DFT results

crystal & system & functional & remark & result \\
\hline
amorphous HfO2 surface bearing 6.7 OH groups per nm² & reaction OH* + pyrrole → NC4H4* + H2O, surface cell area 1.19 nm², p = 10 Pa & transition-state theory on optB88-vdW//r2SCAN+rVV10 & r2SCAN+rVV10 missed its lab check on sticking probabilities; an approximate top, which may be no true saddle; one patch of a glass that a learned potential made & log10 of net reaction events per site per second at 150 °C, disregarding competing reactions -3.6; log10 of net reaction events per site per second at 250 °C, disregarding competing reactions -2.2; log10 of net reaction events per site per second at 350 °C, disregarding competing reactions -1.2; log10 of net reaction events per site per second at 450 °C, disregarding competing reactions -0.5 \\
amorphous SiO2 surface bearing 4.1 OH groups per nm² & reaction O-H* + PH3 → O-PH2* + H2, surface cell area 1.45 nm², p = 10 Pa & transition-state theory on optB88-vdW//r2SCAN+rVV10 & r2SCAN+rVV10 missed its lab check on sticking probabilities; one patch of a glass that a learned potential made; the slab has a lower form & log10 of net reaction events per site per second at 150 °C, disregarding competing reactions -26.8; log10 of net reaction events per site per second at 250 °C, disregarding competing reactions -21.5; log10 of net reaction events per site per second at 350 °C, disregarding competing reactions -18.0; log10 of net reaction events per site per second at 450 °C, disregarding competing reactions -15.4 \\
amorphous Al2O3 surface bearing 7.2 OH groups per nm² & reaction [CHO2]* + MoO2Cl2 → Cl* + [CHO2]MoO2Cl* at a full inhibitor layer of HCOOH (bound by HCOOH + OH* → CHO2* + H2O; 4.5 per nm²), less one molecule per cell,, surface cell area 1.11 nm², p = 10 Pa & transition-state theory on rev-vdW-DF2//r2SCAN+rVV10 & not checked against measurements; one patch of a glass that a learned potential made; other bonds change too; the product can fall back, so it assumes a further step that takes 1 s; the slab has a lower form; with estimated vibrations & log10 of net reaction events per site per second at 250 °C, disregarding competing reactions -12.0; log10 of net reaction events per site per second at 400 °C, disregarding competing reactions -12.3; log10 of net reaction events per site per second at 550 °C, disregarding competing reactions -12.5 \\
clean (0001) facet of Ru & reaction [C4H9S]* + Hf(NMe2)4 → NMe2* + [C4H9S]Hf(NMe2)3 (Hf(NMe2)4 = tetrakis(dimethylamido)hafnium) at a full inhibitor layer of butanethiol (bound by BuSH → C4H9S* + ½ H2; 5.7 per nm²), surface cell area 1.57 nm², p = 10 Pa & transition-state theory on r2SCAN+rVV10 & not checked against measurements; a surface atom is drawn up, over an unknown barrier; an inhibitor lifts off the surface, over an unknown barrier; from a constrained structure, not a true saddle; the final products' energy is unknown; with estimated vibrations & log10 of net reaction events per site per second at 150 °C, disregarding competing reactions -62.2; log10 of net reaction events per site per second at 250 °C, disregarding competing reactions -51.6; log10 of net reaction events per site per second at 350 °C, disregarding competing reactions -44.4 \\
non-crystalline Si3N4 with 4.3 NH2 and 4.3 NH groups per square nanometre and MoF5 grafted onto N by reaction of MoF6 with a surface N-H group (HF released) & reaction MoF5* + H2 → MoHF4* + HF, surface cell area 1.16 nm², p = 10 Pa & transition-state theory on optB88-vdW//r2SCAN+rVV10 & not checked against measurements; its edge-sharing tetrahedra may be unusually reactive; one patch of a glass that a learned potential made; the precursor's own reaction is doubtful; the saddle may be that of another motion; the slab has a lower form & log10 of net reaction events per site per second at 150 °C, disregarding competing reactions -14.2; log10 of net reaction events per site per second at 250 °C, disregarding competing reactions -10.4; log10 of net reaction events per site per second at 350 °C, disregarding competing reactions -7.9; log10 of net reaction events per site per second at 450 °C, disregarding competing reactions -6.2 \\
clean (110) facet of W & reaction Hf(NMe2)4 → C8H23HfN4* + H* (by C-H scission; Hf(NMe2)4 = tetrakis(dimethylamido)hafnium) at a full inhibitor layer of butylamine (bound by BuNH2 → C4H10N* + ½ H2; 6.1 per nm²), less one molecule per cell,, surface cell area 1.48 nm², p = 10 Pa & transition-state theory on optB88-vdW//r2SCAN+rVV10 & not checked against measurements; from a constrained structure, not a true saddle; the final products' energy is unknown; with estimated vibrations & log10 of net reaction events per site per second at 150 °C, disregarding competing reactions -60.4; log10 of net reaction events per site per second at 250 °C, disregarding competing reactions -50.1; log10 of net reaction events per site per second at 350 °C, disregarding competing reactions -43.2 \\
clean (110) facet of Mo & reaction C6H13* → C6H12 + H* at a full inhibitor layer of hexanethiol (bound by HexSH → C6H13* + S* + ½ H2; 2.6 per nm²), simulation cell cross-section 1.54 nm² & transition-state theory on rev-vdW-DF2//r2SCAN+rVV10 & r2SCAN+rVV10 missed its lab check on layers' densities and losses; the loss may only thin the layer & log10 of net reaction events per site per second at 150 °C, disregarding competing reactions 5.1; log10 of net reaction events per site per second at 250 °C, disregarding competing reactions 7.7; log10 of net reaction events per site per second at 350 °C, disregarding competing reactions 9.4; log10 of net reaction events per site per second at 450 °C, disregarding competing reactions 10.6 \\
pristine TiN(100) & reaction [C6H4N3]* + Ru(tmm)(CO)3 → [C6H4N3]Ru(tmm)(CO)2* + CO (Ru(tmm)(CO)3 = tricarbonyl(trimethylenemethane)ruthenium) at a full inhibitor layer of benzotriazole (bound by benzotriazole → C6H4N3* + ½ H2; 5.0 per nm²), less one molecule per cell,, surface cell area 1.78 nm², p = 10 Pa & transition-state theory on r2SCAN+rVV10 & not checked against measurements; from a constrained structure, not a true saddle; the final products' energy is unknown; with estimated vibrations & log10 of net reaction events per site per second at 150 °C, disregarding competing reactions -57.8; log10 of net reaction events per site per second at 250 °C, disregarding competing reactions -47.2; log10 of net reaction events per site per second at 350 °C, disregarding competing reactions -40.0 \\